Bi2Si3O9 (space group P63/m), (10-10) surface plane, terminated by 2 O, with Bi2O2, Si, O, Si, O and 2 O beneath by r2SCAN → theoretical surface electronic gap 2.78 eV
VAgOF4 (space group P21/c), (001) surface plane, F-terminated, with O beneath by r2SCAN → theoretical surface electronic gap 1.65 eV
ZnInGaO4 (space group Cmcm), (001) surface, ending in half a plane of InO2 over ZnGaO2 by r2SCAN → theoretical surface electronic gap 1.59 eV
InTa3O9 (space group P21/m), (001) surface, ending in 2 O over In by r2SCAN → theoretical surface electronic gap 3.26 eV
NiSr4O6 (space group R-3c), (11-20) surface plane, terminated by 2 Sr, with 2 O beneath by r2SCAN+U → theoretical surface electronic gap 1.48 eV
BaTe2 (space group Pnma), (210) surface plane, Ba-terminated, with 2 Te beneath by r2SCAN+rVV10 → theoretical surface electronic gap 0.00 eV
AlSbO4 (space group I41md), (110) surface plane, terminated by 2 O, with AlSb beneath by r2SCAN → theoretical surface electronic gap 2.35 eV
Al2BiAs (space group I-42d), (101) surface, ending in half a plane of Al over Bi by r2SCAN+rVV10 → theoretical surface electronic gap 0.29 eV